Simulation summary

compound & symmetry & method & result \\
\hline
BaGa$_{2}$Zn$_{2}$ & #139 & r2SCAN & magnitude of the Zn quadrupole coupling constant 5.66 MHz; highest nuclear quadrupole resonance frequency of zinc 1.70 MHz; electric field gradient V$_{zz}$ at Ga 2.33 ×10²¹ V/m²; η$_{Q}$(Ga) 0.00; magnitude of the Ga quadrupole coupling constant 9.65 MHz; highest nuclear quadrupole resonance frequency of gallium 4.82 MHz \\
Sc4GaGeN2 & P-6m2 & r2SCAN & magnitude of the Ge quadrupole coupling constant 112 MHz; highest nuclear quadrupole resonance frequency of germanium 18.7 MHz; electric field gradient V$_{zz}$ at N 0.26 ×10²¹ V/m²; η$_{Q}$(N) 0.00; magnitude of the N quadrupole coupling constant 0.129 MHz; highest nuclear quadrupole resonance frequency of nitrogen 0.097 MHz \\
CrMoRh$_{2}$ & #139 & r2SCAN & magnitude of the Cr quadrupole coupling constant 2.32 MHz; highest nuclear quadrupole resonance frequency of chromium 1.16 MHz; electric field gradient V$_{zz}$ at Rh 1.69 ×10²¹ V/m²; η$_{Q}$(Rh) 0.00 \\
CuHfNi$_{2}$ & #59 & r2SCAN & magnitude of the Ni quadrupole coupling constant 3.18 MHz; highest nuclear quadrupole resonance frequency of nickel 1.72 MHz; electric field gradient V$_{zz}$ at Cu 4.46 ×10²¹ V/m²; η$_{Q}$(Cu) 0.19; magnitude of the Cu quadrupole coupling constant 23.7 MHz; highest nuclear quadrupole resonance frequency of copper 11.9 MHz \\
HgLi$_{2}$O$_{2}$ & #139 & r2SCAN & magnitude of the O quadrupole coupling constant 9.11 MHz; highest nuclear quadrupole resonance frequency of oxygen 2.73 MHz \\
CrNbPd$_{14}$ & #123 & r2SCAN & magnitude of the Cr quadrupole coupling constant 7.13 MHz; highest nuclear quadrupole resonance frequency of chromium 3.56 MHz \\
K2Sr2NpO6 & C2/m & r2SCAN+U & magnitude of the Sr quadrupole coupling constant 64.5 MHz; highest nuclear quadrupole resonance frequency of strontium 10.7 MHz \\
AsCuSr & #109 & r2SCAN & magnitude of the Cu quadrupole coupling constant 59.5 MHz; highest nuclear quadrupole resonance frequency of copper 29.7 MHz; electric field gradient V$_{zz}$ at As -9.19 ×10²¹ V/m²; η$_{Q}$(As) 0.13; magnitude of the As quadrupole coupling constant 69.1 MHz; highest nuclear quadrupole resonance frequency of arsenic 34.7 MHz \\
Zr4C2PS & P-6m2 & r2SCAN & magnitude of the S quadrupole coupling constant 3.74 MHz; highest nuclear quadrupole resonance frequency of sulfur 1.87 MHz \\
TaZn2Ga & P4/mmm & r2SCAN & magnitude of the Zn quadrupole coupling constant 18.9 MHz; highest nuclear quadrupole resonance frequency of zinc 5.50 MHz; electric field gradient V$_{zz}$ at Ga 10.2 ×10²¹ V/m²; η$_{Q}$(Ga) 0.00; magnitude of the Ga quadrupole coupling constant 42.2 MHz; highest nuclear quadrupole resonance frequency of gallium 21.1 MHz \\
InMg$_{2}$Pt$_{2}$ & #71 & r2SCAN & magnitude of the In quadrupole coupling constant 556 MHz; highest nuclear quadrupole resonance frequency of indium 90.3 MHz \\
Sr3CoN3 & P63/m & r2SCAN & magnitude of the Co quadrupole coupling constant 99.7 MHz; highest nuclear quadrupole resonance frequency of cobalt 21.4 MHz; electric field gradient V$_{zz}$ at N -1.77 ×10²¹ V/m²; η$_{Q}$(N) 0.52; magnitude of the N quadrupole coupling constant 0.877 MHz; highest nuclear quadrupole resonance frequency of nitrogen 0.773 MHz \\
AmNaO$_{6}$SrW & #8 & r2SCAN & magnitude of the Sr quadrupole coupling constant 55.9 MHz; highest nuclear quadrupole resonance frequency of strontium 8.92 MHz; electric field gradient V$_{zz}$ at W -8.12 ×10²¹ V/m²; η$_{Q}$(W) 0.14 \\
BiNSe$_{2}$Th & #129 & r2SCAN+rVV10 & magnitude of the Th quadrupole coupling constant 2786 MHz; highest nuclear quadrupole resonance frequency of thorium 836 MHz; electric field gradient V$_{zz}$ at N 0.83 ×10²¹ V/m²; η$_{Q}$(N) 0.00; magnitude of the N quadrupole coupling constant 0.410 MHz; highest nuclear quadrupole resonance frequency of nitrogen 0.308 MHz \\
ClNiO$_{3}$Sr$_{2}$ & #129 & r2SCAN+U & magnitude of the Cl quadrupole coupling constant 1.13 MHz; highest nuclear quadrupole resonance frequency of chlorine 0.566 MHz \\
Ca2CoRh2Ir2B4 & Fmmm & r2SCAN & magnitude of the B quadrupole coupling constant 0.762 MHz; highest nuclear quadrupole resonance frequency of boron 0.415 MHz \\